Simulation summary

Sm2WSiO8 in I-4m2 | a learned potential, quasi-harmonic to first order, on a structure that the potential relaxed and DFT didn't | average linear thermal expansion coefficient at 300 K (machine-learning potential) 1.3 ppm/K | mean αL (ML potential, 300–1000 K) 2.2 ppm/K | average Grüneisen parameter at 300 K from a machine-learning potential 0.24 | constant-volume temperature derivative of pressure at 300 K from a machine-learned force field 0.54 MPa/K | MLIP-predicted coefficient of thermal expansion αa at 300 K -1.9 ppm/K | coefficient of thermal expansion in the b direction at 300 K calculated with a machine learning interatomic potential -1.9 ppm/K
MnO in P63/mmc | r²SCAN+U+rVV10 | calculated density 5.41 g cm⁻³ | energy relative to competing phases 38 meV per atom; vs observed: MnO (manganosite, Fm-3m): density 5.364 g/cm³
Ca2WPN5 in Pmc2_1 | r2SCAN meta-GGA | mean atomic volume 12 Å^3/atom
Lu4AsP3 in R-3m | HSE06 hybrid DFT | calculated E_gap 0.0 eV
MnFeO3 in Cc | r²SCAN+U | calculated E_gap 1.3 eV
PI3 in P6_3 | HSE06+D3 | calculated Eg^dir 2.71 eV | calculated density 4.59 g cm⁻³ | energy relative to competing phases 14 meV per atom; vs observed: density 4.18 g/cm³ (hexagonal, X-ray density)
rubidium sodium lithium oxide Rb4Na15LiO10 in C2 | r2SCAN meta-GGA | net magnetic moment μ 0.0 Bohr magnetons per atom
scandium molybdenum boride Sc2MoB6 in R-3m | r2SCAN meta-GGA | net magnetic moment μ 0.0 Bohr magnetons per atom
Hf-Zn-Ga compound HfZnGa3 in P4/mmm | DFT (PBE) | G 46 GPa | modulus of elasticity in tension 117 GPa
rubidium terbium zinc telluride RbTbZnTe3 in Cmcm | r2SCAN meta-GGA | energy released on O2 uptake 7.50 eV per molecule | O2 mass uptake (step 1) 2.3 %
ArK2Te in Fm-3m | r²SCAN+rVV10 | net magnetic moment μ 0.0 Bohr magnetons per atom
CdI2-type VCl2 | r²SCAN+rVV10 | calculated density 3.20 g cm⁻³ | cohesive energy of the solid 4.29 eV atom⁻¹; vs observed: density 3.09 g/cm³ (293 K), cohesive energy 3.98 eV per atom (heats of formation)